compound	symmetry	case	functional	mean density of states in a window of roughly ±0.2 eV centred on E$_F$ [states/eV per atom]	spin polarization around the Fermi energy [%]	largest local spin magnetic moment μ$_{spin}$ [μB]
Co2FeAl	Fm-3m	(110) surface, 8.0 Å film	PBEsol	0.711	-26.76	2.697